[HSE06 with spin-orbit coupling] orthorhombic AuClPo₂ (#63): signed inversion gap at the HSE06 level (positive if normal, negative if inverted) = -1.42 eV, HSE06+SOC band gap = 0.00 eV, HSE06 topological band gap = 0.00 eV
[HSE06 with spin-orbit coupling] antiperovskite OPbSr₃: signed inversion gap at the HSE06 level (positive if normal, negative if inverted) = -0.29 eV, HSE06+SOC band gap = 0.00 eV, HSE06 topological band gap = 0.00 eV